Fe2Ru3IrSn2 in Pn-3m
functional: r²SCAN
atomic volume: 14.9 Å³/atom

Co3Fe7SbO16 in P63mc
functional: r2SCAN+U
E_form: -1.59 eV/atom

Sc3AlCrN5 in Cm
functional: r²SCAN
atomic volume: 10.6 Å³/atom

AgSbTe3 in C2/m
functional: r2SCAN+rVV10
E_form: -0.03 eV/atom

HfFe3Ag2As4 in Pm
functional: r2SCAN+rVV10
E_form: -0.24 eV/atom

Hf4S5 in Pm
functional: r2SCAN+rVV10
mass per unit volume: 8.77 g cm⁻³
decomposition energy (negative if stable): 21 meV/atom
cohesion energy: 6.43 eV/atom
DOS(EF): 0.12 per eV per atom

Ru2VO4F2 in Cmmm
functional: r2SCAN+U
calculated band gap Eg: 0.00 eV

CaRuInGe2 in Pmmn
functional: r²SCAN
atomic volume: 20.8 Å³/atom

BaZr4Si2 in Pbcm
functional: r²SCAN
remark: the magnetic order is undecided
maximum magnetic moment on an individual atom: 0.35 Bohr magnetons
magnetization: 0.03 T
modulus of the electron spin polarization P(EF): 2 %
energy gain of the FM state over the most stable alternative spin configuration: 0.0 meV per magnetic atom

Zn2WO5 in P-1, no spin
functional: r²SCAN
atomic volume: 11.9 Å³/atom

Zr2Be2SiB in P-62m
functional: r²SCAN
shear modulus G: 140 GPa
E-modulus: 324 GPa

CuCd3O4 in C2/m, start: HSE06
functional: G0W0 from HSE06
G₀W₀(HSE06) fundamental gap: 1.83 eV
G0W0/HSE06 lowest spin-allowed direct bandgap: 1.83 eV
CBM spin splitting ΔE_CBM (G₀W₀/HSE06): 0.00 eV
valence band edge spin splitting (HSE06+G0W0): 0.00 eV